Task: estimate the r2SCAN result for Se on O's site in α-Ga2O3 in R-3c.
Answer: shortest Se–Ga separation, defect charge 0 2.22 Å and displacement of Se from the lattice site in charge state 0 0.14 Å